{"formula": "RuNi3Si8", "sg": "Fmmm", "case": "neutral Si vacancy (site 1 of 2), 24-atom cell", "xc": "optB88-vdW", "density of states N(E) averaged over approximately EF ± 0.4 eV [states/eV per atom]": 0.318}
{"formula": "Cs2TaBr4I2", "sg": "I4/mmm", "xc": "r2SCAN+SOC", "remark": "doubtful: a missing or small moment may come from starting with too little spin, or none", "density of states N(E) averaged over approximately EF ± 0.4 eV [states/eV per atom]": 0.638}
{"formula": "hexagonal Ta2Nb3CN4", "sg": "P-6m2", "case": "Se at the N position (Se_N) (next to 3 Nb and 3 Ta), 1 out of 16", "xc": "PBEsol", "density of states N(E) averaged over approximately EF ± 0.4 eV [states/eV per atom]": 0.285}
{"formula": "cubic Pt7Sb", "sg": "Fm-3m", "xc": "BLYP", "density of states N(E) averaged over approximately EF ± 0.4 eV [states/eV per atom]": 0.999}
{"formula": "tetragonal NbNi2Al", "sg": "P4/mmm", "case": "Au at the Ni position (Au_Ni), 25% Au doping", "xc": "HSEsol", "density of states N(E) averaged over approximately EF ± 0.4 eV [states/eV per atom]": 0.535}
{"formula": "monoclinic Sc3AsS2", "sg": "C2/m", "case": "Ge at the As position (Ge_As), 1 out of 5", "xc": "PBEsol", "density of states N(E) averaged over approximately EF ± 0.4 eV [states/eV per atom]": 0.413}
{"formula": "tetragonal MgY3Ag4", "sg": "P4/mmm", "case": "neutral vacancy on the Mg sublattice (V_Mg), 32-atom host supercell", "xc": "BEEF-vdW", "density of states N(E) averaged over approximately EF ± 0.4 eV [states/eV per atom]": 0.818}
{"formula": "HfZr3NbN5", "sg": "R3m", "xc": "r2SCAN", "density of states N(E) averaged over approximately EF ± 0.4 eV [states/eV per atom]": 0.327}
{"formula": "B2 iron monosilicide", "case": "Os at the Fe position (Os_Fe), 12.5% Os doping", "xc": "r2SCAN", "density of states N(E) averaged over approximately EF ± 0.4 eV [states/eV per atom]": 0.334}
{"formula": "monoclinic HfTiMo2N2", "sg": "Pm", "case": "neutral antisite Hf on the Ti sublattice (Hf_Ti), 24-atom host supercell", "xc": "HSE06", "density of states N(E) averaged over approximately EF ± 0.4 eV [states/eV per atom]": 0.333}
{"formula": "monoclinic Cu3InO6", "sg": "C2/m", "case": "Au at the Cu position (Au_Cu) (4-fold site), 1 out of 9", "xc": "HSE06", "density of states N(E) averaged over approximately EF ± 0.4 eV [states/eV per atom]": 0.003, "total spin magnetic moment of the cell [μ_B]": 12, "maximum spin magnetic moment on a single atom [μ_B]": 1.081}
{"formula": "triclinic Zr2TaSe6", "sg": "P-1", "case": "As at the Se position (As_Se) (next to 2 Ta and 1 Zr), 1 out of 24", "xc": "HSE06+D3(BJ)", "density of states N(E) averaged over approximately EF ± 0.4 eV [states/eV per atom]": 0.243}
{"formula": "CoPtSe4", "case": "neutral vacancy on the Co sublattice (V_Co) in a sheet, 36-atom host supercell", "xc": "HSE06", "density of states N(E) averaged over approximately EF ± 0.4 eV [states/eV per atom]": 0.261}
{"formula": "tetragonal Ba2MgAg2", "sg": "P4/mbm", "case": "neutral interstitial Ag (Ag_i), 30-atom host supercell", "xc": "HSE06", "density of states N(E) averaged over approximately EF ± 0.4 eV [states/eV per atom]": 0.595}
{"formula": "hexagonal Ca5Bi3", "sg": "P63/mcm", "case": "neutral vacancy on the Ca sublattice (V_Ca) (3-fold site), 32-atom host supercell", "xc": "r2SCAN", "density of states N(E) averaged over approximately EF ± 0.4 eV [states/eV per atom]": 0.190}
{"formula": "monoclinic Sn5Ge4Si", "sg": "Cm", "xc": "HSE06", "density of states N(E) averaged over approximately EF ± 0.4 eV [states/eV per atom]": 0.019}
{"formula": "alpha-titanium aluminium carbide 312", "case": "P at the C position (P_C), 1 out of 16", "xc": "mBEEF", "density of states N(E) averaged over approximately EF ± 0.4 eV [states/eV per atom]": 0.312}
{"formula": "rhombohedral MnPt2Al4", "sg": "R-3m", "xc": "PBEsol+SOC", "density of states N(E) averaged over approximately EF ± 0.4 eV [states/eV per atom]": 0.581, "maximum spin magnetic moment on a single atom [μ_B]": 2.538, "largest orbital moment magnitude on any atom [μ_B]": 0.036}
{"formula": "rhombohedral Ag2CoSn3Se8", "sg": "R-3m", "case": "neutral vacancy on the Sn sublattice (V_Sn), 28-atom host supercell", "xc": "r2SCAN", "density of states N(E) averaged over approximately EF ± 0.4 eV [states/eV per atom]": 0.381, "DOS spin polarization near EF [%]": -14.20, "total spin magnetic moment of the cell [μ_B]": 1.659, "maximum spin magnetic moment on a single atom [μ_B]": 0.152}
{"formula": "Sb2Ga2STe4Se", "sg": "Cm", "xc": "r2SCAN+D3(BJ)", "density of states N(E) averaged over approximately EF ± 0.4 eV [states/eV per atom]": 0.156}
{"formula": "D019 Ni3In", "xc": "vdW-DF-C09", "density of states N(E) averaged over approximately EF ± 0.4 eV [states/eV per atom]": 1.216, "DOS spin polarization near EF [%]": -16.63, "maximum spin magnetic moment on a single atom [μ_B]": 0.151}
{"formula": "trigonal Co3Ag4Cu5", "sg": "P3m1", "xc": "HSE06", "density of states N(E) averaged over approximately EF ± 0.4 eV [states/eV per atom]": 0.293, "DOS spin polarization near EF [%]": -20.33, "maximum spin magnetic moment on a single atom [μ_B]": 2.259}
{"formula": "monoclinic La4GaSb", "sg": "C2/c", "case": "neutral vacancy on the Ga sublattice (V_Ga), 24-atom host supercell", "xc": "r2SCAN+D4", "density of states N(E) averaged over approximately EF ± 0.4 eV [states/eV per atom]": 1.080}
{"formula": "rhombohedral Hf2Ti2VN5", "sg": "R-3m", "case": "P at the N position (P_N) (next to 6 Hf), 6.67% P doping", "xc": "PBEsol", "remark": "doubtful: the cells may be in different spin or electronic states, so their differences needn't come from the stated change", "density of states N(E) averaged over approximately EF ± 0.4 eV [states/eV per atom]": 0.483}